- Y-Ni-Cu-Al compound Y3NiCu2Al3 in P-62m, (10-10) surface, 18.0 Å film: hybrid DFT (HSE06) (remark: doubtful: it includes the strain energy of another functional's geometry) surface energy per unit area 1.43 J/m^2
- GaAlTe3 (gallium aluminum telluride) in Cc, (010) surface, 6.3 Å film: DFT (PBEsol) surface energy per unit area 0.37 J/m^2
- Zr2TiNbN4 (zirconium titanium niobium nitride) in P4mm, (110) surface, 8.9 Å film: DFT (r2SCAN) surface energy per unit area 1.35 J/m^2
- LiTlZnSe2 (lithium thallium zinc selenide) in C2/m, (010) surface, 8.3 Å film: DFT (PBEsol) surface energy per unit area 0.36 J/m^2
- Pt-Au compound PtAu3 in P-6m2, (11-20) surface, 5.6 Å film: HISS (remark: doubtful: it includes the strain energy of another functional's geometry) surface energy per unit area 1.32 J/m^2
- ordered In0.6Ga0.4P (010) surface in Imm2, 10.1 Å film: hybrid DFT (HSE06) surface energy per unit area 0.73 J/m^2
- As3Ga5NP (010) surface in Cm, 7.6 Å film: DFT (r2SCAN) surface energy per unit area 0.64 J/m^2
- Sc-Rh compound Sc3Rh in Pnma, (010) surface, 4.2 Å film: DFT (r2SCAN) surface energy per unit area 1.31 J/m^2
- CaRuRhAs2 (calcium ruthenium rhodium arsenide) in I-4m2, (100) surface, 8.2 Å film: MS-B86bl (remark: doubtful: it includes the strain energy of another functional's geometry) surface energy per unit area 1.26 J/m^2
- Hf-Ta-Au compound HfTaAu in P4/nmm, (100) surface, 10.3 Å film: PET-OMAD-S (machine-learned potential) surface energy per unit area 2.21 J/m^2
- NNi2Si2Sr (100) surface in I4/mmm, 9.5 Å film: PET-OMat-S (machine-learned potential) surface energy per unit area 1.28 J/m^2
- TiNb3C2As2 in P3m1, (11-20) surface, 8.2 Å film: optB88-vdW (remark: doubtful: it includes the strain energy of another functional's geometry) surface energy per unit area 2.47 J/m^2
- SrCuBiSe3 (strontium copper bismuth selenide) in P2_1/m, (010) surface, 4.1 Å film: DFT (PBEsol) surface energy per unit area 0.44 J/m^2
- La2GaN3 in C2/c, (001) surface, 17.8 Å film: DFT (LDA) (remark: doubtful: it includes the strain energy of another functional's geometry) surface energy per unit area 1.48 J/m^2
- Al2As4BIn (11-20) surface in R3m, 3.9 Å film: r2SCAN+D3(BJ)-ATM (remark: doubtful: it includes the strain energy of another functional's geometry) surface energy per unit area 0.52 J/m^2
- Rh-Co-Al compound Rh4CoAl5 in P4/mmm, (110) surface, 8.3 Å film: SevenNet-0 (machine-learned potential) surface energy per unit area 1.86 J/m^2